According to r2SCAN+D4, Cu2BiSbS4 in P21/m has a density of 5.77 g/cm³ and an E_hull (compound itself excluded from the hull) of 22 meV/atom.
According to r2SCAN meta-GGA, Zr2InTl3O10 in Pmc21 has a density of 8.14 g/cm³, an E_hull (compound itself excluded from the hull) of 80 meV/atom and an atomisation energy per atom of 5.01 eV/atom.
At the r2SCAN meta-GGA level, Zn2Ta3N2 in P63/mmc shows a density of 12.71 g/cm³, an E_hull (compound itself excluded from the hull) of 194 meV/atom, an atomisation energy per atom of 5.86 eV/atom and an electronic DOS g(EF) of 0.44 per eV per atom.
At the r2SCAN meta-GGA level, V7Ti6C12 in R-3 shows a density of 5.37 g/cm³, an E_hull (compound itself excluded from the hull) of 64 meV/atom, an atomisation energy per atom of 6.83 eV/atom and an electronic DOS g(EF) of 0.36 per eV per atom.
According to r2SCAN+rVV10, Li3GeTeSe2 in P21/c has a density of 4.03 g/cm³ and an atomisation energy per atom of 3.33 eV/atom.
According to r2SCAN meta-GGA, Mg2TaN3 in Cmcm has a density of 6.14 g/cm³, an E_hull (compound itself excluded from the hull) of 23 meV/atom and an atomisation energy per atom of 5.59 eV/atom.
According to r2SCAN+U, Co2Y2SrSi3O12 in I41/acd has a density of 4.82 g/cm³ and an E_hull (compound itself excluded from the hull) of 11 meV/atom.
At the GGA-PBEsol level, B20 CrGe in P213 shows a density of 7.97 g/cm³, an E_hull (compound itself excluded from the hull) of 65 meV/atom and an electronic DOS g(EF) of 0.97 per eV per atom.